Calculated properties

formula	system	theory	remark	total segregation energy divided by the number of antisite atoms (from substitutional sites in bulk CoSi2, negative if bound) [eV]
Co substituting for Si at the asymmetric 61.9° grain boundary (1 -5 5)/(-7 -1 1) (Σ17) in fluorite CoSi2	lowest-energy candidate structure, antisites per unit area: 1.98 nm⁻²	RPBE	not checked against measurements; may depend on the cell's size	-1.57